| crystal | space group | system | functional | remark | result |
|---|---|---|---|---|---|
| clean Ru(0001) | - | band of the antisymmetric Ti-Cl stretch of Cl bonded to Ru and Ti (one mode per cell) at the reacting site after the step TiCl4 → TiCl3* + Cl*, supercell cross-section 1.0 nm² | r²SCAN+rVV10 | not checked against measurements; the product may have lower forms | IR intensity per cell with the field normal to the surface 0.0 km/mol |
| amorphous In-Ga oxide (In:Ga = 2:1) | - | O atom (bonded to 1 In and 2 Ga; 2.76 Å from the defect) at an O vacancy holding one H (charge +1; as H on metal; the missing O was bonded to 2 In and 1 Ga; nearest metals Ga at 1.9 Å, In at 2.1 Å, In at 2.7 Å, In at 3.3 Å and In at 3.5 Å) | HSE06 on r²SCAN geometries | such values missed their lab check; a learned potential made the glass | ¹⁷O quadrupolar coupling constant C_Q 6.03 MHz |
| the second transition state in the aqueous cleavage of the Si-N bond of Si(OH)3-NHSiH3 (a cluster model of silicon nitride) by acid hydrolysis with H3O⁺ | - | no further explicit waters, etchant at 1 mol/L, associative path; at this point: Si-N breaks | B3LYP-D4/C-PCM | - | interatomic distance r(Si-N) for the bond to the departing group 3.098 Å; unsigned wavenumber of the imaginary mode 123 cm-1 |
| reaction Co(iPr-amd)2* + O* → Co(CH3CH(CH2)NC(CH3)NCH(CH3)CH3)(iPr-amd)* + OH* on Co(0001) | - | iPr-amd: N,N'-diisopropylacetamidinate | r²SCAN+rVV10//rev-vdW-DF2 | the same calculation in rev-vdW-DF2 missed its lab check; its magnetic state may differ from rev-vdW-DF2's | E_act vs. separately adsorbed reactants 0.92 eV |
| corundum-type Ga2O3 | - | Cr_Ga center, defect conc. 1E20/cm³, zero charge, 3 unpaired e⁻ | HSE06 (partly with r²SCAN force constants) + T-matrix and Boltzmann transport | the same calculation in r2SCAN missed its lab check; leaves out scattering by the defect's spin or reorientation | mean phonon-defect scattering rate at 1.5 THz (mass perturbation only) 0.016 ns⁻¹; mean phonon-defect scattering rate at 2 THz (mass perturbation only) 0.056 ns⁻¹; mean phonon-defect scattering rate at 3 THz (mass perturbation only) 0.38 ns⁻¹; mean phonon-defect scattering rate at 4 THz (mass perturbation only) 2.3 ns⁻¹; mean phonon-defect scattering rate at 6 THz (mass perturbation only) 7.0 ns⁻¹; mean phonon-defect scattering rate at 8 THz (mass perturbation only) 9.8 ns⁻¹ |
| ordered Hf0.5Zr0.5O2 | Pc, monoclinic | F_O-Mg_Hf associate, polar orthorhombic phase, Hf and Zr in alternate (001) planes, charge 0, spin 1/2, on the O site with 1 Hf and 2 Zr at a mean 2.11 Å, about C1 symmetry, nucleus: O with 1 Hf at 2.00 Å, 1 Zr at 2.10 Å and 1 Mg at 2.16 Å, 2.63 Å from the atom with the most spin | r²SCAN on HSE06 geometries | this charge is never the stable one; in a test radical the isotropic part was over 25% off the all-electron value | ¹⁷O A_iso -14.7 MHz; anisotropic part b of the ¹⁷O hyperfine interaction (A∥ = a_iso + 2b) -12.9 MHz |
| C | Fd-3m | Tc on C's site, charge 0, spin 1/2, about D2d symmetry, nucleus: C with 4 C at 1.54 to 1.56 Å, 2.96 Å from the atom with the most spin, mean of 8 alike | r²SCAN on HSE06 geometries | - | spin-up minus spin-down electron count in the atom's Voronoi cell -0.001 electrons |
| O vacancy with added NH near the interface of amorphous HfO2 on amorphous In2O3 | - | 5.4 Å from interface 1 on the amorphous HfO2 side | HISS | one site in one model; a metastable level in HSE06; the passivant doesn't stay bonded at the defect; the defect moves or rebonds away from this site; a nearby site is lower; a lower state of another sort isn't counted; includes a wider rearrangement of the stack; its depth differs with its charge; the same calculation in HSE06 missed its lab check | (+3/+2) charge transition level above the a-In2O3 VBM 1.90 eV |
| (101) surface of α-cristobalite SiO2 with 4.9 Q³ silanols per nm² | - | reaction O-AlMe(OiPr)* + H2O → O-AlMe(OH)* + iPrOH (co-reactant's ligand exchange; following O-H* + AlMe2(OiPr) → O-AlMe(OiPr)* + CH4; the grafted Al is bonded to one O and one OH of the surface), slab area 1.63 nm² per cell | rev-vdW-DF2//r²SCAN+rVV10 | r2SCAN+rVV10 missed its lab check on barriers | activation energy from the adsorbed state 0.26 eV; barrier height measured from the separated reactants -0.66 eV; Ea,rev (from adsorbed products) 0.06 eV; effective activation barrier E_eff (maximum height of any state above any preceding state, desorption included) 1.47 eV |
| hydrogenated amorphous carbon with 36 atomic percent hydrogen (simulated as C96H54) | - | reaction C=C + HCl → C(Cl)-CH of one molecule with one C=C bond, at one 1.37 Å bond picked for a low product, with the attacked C bonded to 1 H and 2 C, and the double bond's other C to 3 C at angles of 108° and 127° to the bond, with the molecule beside it, before it reacts | r²SCAN+rVV10 | the glass is a bond-switching model; other bonds change too; the molecule is no longer intact at the start | net atomic charge on the attacked C (Bader) -0.08 e; Bader charge on the other C of the double bond 0.03 e; partial charge (Bader) on the molecule's Cl -0.78 e; QTAIM charge of the transferred H atom 0.15 e |
| reaction Co(tmeda)Cl2* → Co(CH3N(CH2)CH2CH2N(CH3)CH3)Cl2* + H* on Si-terminated CoSi2(111) precovered with 6.1 Co per nm² | - | 1.49 nm² cell, tmeda: tetramethylethylenediamine | r²SCAN+rVV10//rev-vdW-DF2 | the same calculation in rev-vdW-DF2 missed its lab check on clean surfaces' barriers; an adsorbed state may be short-lived; the barrier may be too high, as the path starts above the reactants' lowest state; may include the slab's own magnetism | activation energy from the adsorbed reactant 1.26 eV |
| amorphous Ga-Zn-O with Ga:Zn = 2:1 | - | O atom (bonded to 1 Ga and 2 Zn at 1.83 to 1.94 Å), non-defective cell, melt-quench realization 8 | LAK on r²SCAN geometries | such values missed their lab check; a learned potential made the glass | ¹⁷O quadrupolar coupling constant C_Q 3.81 MHz |